Calculated properties

SiOCH model surface of methylated a-SiO2 (2.8 Si-CH3/nm², 1.4 OH/nm²), SiH2I2 adsorbed, supercell area 1.45 nm², p_gas = 10 Pa | transition-state theory on r2SCAN+rVV10 (remark: not checked against measurements; one patch of a glass that a learned potential made; the slab may have a lower form) | log10 of the equilibrium site occupancy (fraction of sites) by the intact molecule at 250 °C, neglecting reactions -8.5
amorphous Al2O3 with 7.2 OH per 100 Å² of surface, bis(cyclopentadienyl)dihydridomolybdenum adsorbed on a full inhibitor layer of bis(dimethylamino)dimethylsilane (bound by SiMe2(NMe2)2 + H* → SiC4H12N* + C2H7N; 1.8 per nm²), supercell area 1.11 nm², p_gas = 10 Pa | transition-state theory on HSE06-D3(BJ)//r2SCAN+rVV10 (remark: not checked against measurements; one patch of a glass that a learned potential made; the slab has a lower form; with estimated vibrations) | log10 of the equilibrium site occupancy (fraction of sites) by the intact molecule at 250 °C, neglecting reactions -7.8
bare Ru(0001), HfI4 adsorbed on a full inhibitor layer of 3-hexyne (bound by hexyne → C6H9* + ½ H2; 3.2 per nm²), 1.57 nm² cell, gas at 10 Pa | transition-state theory on r2SCAN+rVV10 (remark: not checked against measurements; with estimated vibrations) | log10 of the equilibrium site occupancy (fraction of sites) by the intact molecule at 250 °C, neglecting reactions -9.3
pristine W(110), bis(cyclopentadienyl)dimethylhafnium adsorbed on a full inhibitor layer of ethanol (bound by EtOH → C2H5O* + ½ H2; 6.7 per nm²), less one molecule per cell,, supercell area 1.48 nm², p_gas = 10 Pa | transition-state theory on optB88-vdW//r2SCAN+rVV10 (remark: not checked against measurements; the reference layer relaxed to a lower form; with estimated vibrations) | log10 of the equilibrium site occupancy (fraction of sites) by the intact molecule at 250 °C, neglecting reactions -7.1
amorphous Si3N4 with 4.3 NH2 and 4.3 NH per nm², (cyclopentadienyl)tris(dimethylamido)hafnium adsorbed on a full inhibitor layer of 1,2,4-triazole (bound by triazole + NH2* → C2H2N3* + NH3; 3.4 per nm²), 1.16 nm² cell, gas at 10 Pa | transition-state theory on HSE06-D3(BJ)//r2SCAN+rVV10 (remark: not checked against measurements; one patch of a glass that a learned potential made; the slab has a lower form; with estimated vibrations) | log10 of the equilibrium site occupancy (fraction of sites) by the intact molecule at 250 °C, neglecting reactions -9.6
amorphous WO3 with 4.1 × 10¹⁴ OH/cm² (model of W native oxide), bis(ethylcyclopentadienyl)ruthenium adsorbed on a full inhibitor layer of bis(dimethylamino)dimethylsilane (bound by SiMe2(NMe2)2 + 2 H* → SiC4H13N* + C2H7N; 2.0 per nm²), supercell area 1.46 nm², p_gas = 10 Pa | transition-state theory on HSE06-D3(BJ)//r2SCAN+rVV10 (remark: not checked against measurements; one patch of a glass that a learned potential made; with estimated vibrations) | log10 of the equilibrium site occupancy (fraction of sites) by the intact molecule at 250 °C, neglecting reactions -6.7
amorphous HfO2 with 6.7 OH per nm², H2O adsorbed on a full inhibitor layer of trimethoxy(propyl)silane (bound by Si(nPr)(OMe)3 + H* → SiC5H13O2* + CH4O; 2.5 per nm²), 1.19 nm² cell, gas at 10 Pa | transition-state theory on HSE06-D3(BJ)//r2SCAN+rVV10 (remark: r2SCAN+rVV10 missed its lab check on layers' densities and losses; one patch of a glass that a learned potential made) | log10 of the equilibrium site occupancy (fraction of sites) by the intact molecule at 250 °C, neglecting reactions -6.8
TiN (100), bare, tricarbonyl(trimethylenemethane)ruthenium adsorbed on a full inhibitor layer of butylamine (bound by BuNH2 → C4H10N* + ½ H2; 5.6 per nm²), less one molecule per cell,, supercell area 1.78 nm², p_gas = 10 Pa | transition-state theory on r2SCAN+rVV10 (remark: not checked against measurements; its electronic state is in doubt; with estimated vibrations) | log10 of the equilibrium site occupancy (fraction of sites) by the intact molecule at 250 °C, neglecting reactions -7.2